DFT results

Within PBE, a sheet of CrAsS4 (remark: not the ground state) is found to have a conduction band minimum below the vacuum level of 5.53 eV.
Within PBE, the (100) surface of Ga2AlP3 [Imm2] (3.9 Å film) is found to have a conduction band minimum below the vacuum level of 3.60 eV.
The (001) facet of open-framework Si (Si24) (film thickness: 6.4 Å, termination: H) was studied in HSE06@PBE, where its conduction band minimum below the vacuum level equals 3.54 eV.
The (11-20) facet of Sr2AgAuBi2 [P-6m2, #187] (9.8 Å thin film) was studied in HSE06+D3(BJ), where its conduction band minimum below the vacuum level equals 3.40 eV.
Within PBE, the (11-20) surface of Si2CGe [P3m1] (6.8 Å film) is found to have a conduction band minimum below the vacuum level of 4.33 eV.
Within HSE06@PBE, the (100) surface of Li3AgCl3Br [I4mm] (7.8 Å film) is found to have a conduction band minimum below the vacuum level of 2.80 eV.
Within PBE+D3, a freestanding sheet of BiSbSTe2 [R3m, #160] (2 layers thick) (remark: doubtful) is found to have a conduction band minimum below the vacuum level of 4.40 eV.
Within PBEsol, a sheet of Mo2WSeS5 (remark: doubtful) is found to have a conduction band minimum below the vacuum level of 3.94 eV.
Within PW91, the (110) facet of CsKTe3 [Cmc21, #36] (6.9 Å thin film) is found to have a conduction band minimum below the vacuum level of 3.07 eV.
Within PBE, the (010) facet of Ta2O5 [Pmmn, #59] (6.5 Å thin film) is found to have a conduction band minimum below the vacuum level of 3.54 eV. As measured, Ta2O5 (phase not stated) has an electron affinity of 3.2 eV.
Within SCAN, a sheet of Zr2N2ClBr [R3m] (2 layers) (remark: doubtful) is found to have a conduction band minimum below the vacuum level of 4.59 eV.
Within PBE, the (010) facet of YNbO4 [Imm2, #44] (6.6 Å thin film) is found to have a conduction band minimum below the vacuum level of 2.69 eV.
Within LDA, the (110) surface of rock-salt CsF [Fm-3m] (8.4 Å film) is found to have a conduction band minimum below the vacuum level of 0.99 eV.
Within PBEsol+SOC, a freestanding sheet of WTe2 is found to have a conduction band minimum below the vacuum level of 3.58 eV.
A freestanding sheet of skippenite (Bi2Se2Te) (3 layers thick) was studied in LDA, where its conduction band minimum below the vacuum level equals 5.08 eV.
The (110) facet of NaSbO2 [C2/c, #15] (9.2 Å thin film) was studied in PBEsol, where its conduction band minimum below the vacuum level equals 2.30 eV.